| Formula | Functional | Remark | Mo-C separation at the saddle point for the dissociating bond [Å] | Magnitude of the imaginary vibrational wavenumber at the saddle point, slab kept rigid [cm^-1] | net Bader charge of the adsorbate at the transition state [e] | ΔE_ZPE‡ for the forward reaction [eV] |
|---|---|---|---|---|---|---|
| dissociation of adsorbed Mo(cyclo[CCHCHCHCHCH])(C6H6) into Mo(C6H6)* and cyclo[CCHCHCHCHCH]* on Mo(321) | rev-vdW-DF2 | the barrier may be too low, as DFT didn't follow the whole path; the barrier may be far too high, as the path may not begin at the reactant's lowest pose | 3.04 | 91 | -1.33 | 0.03 |